DFT results

I on As's site in Al8SbAs7 (space group F-43m) (an ordered alloy, on the 4b site with 4 Al neighbours at a mean 2.48 Å) was studied in r2SCAN, where its d_min(I–Al), q = 0 equals 2.80 Å and its off-center distance of the I dopant, charge state 0 equals 0.01 Å.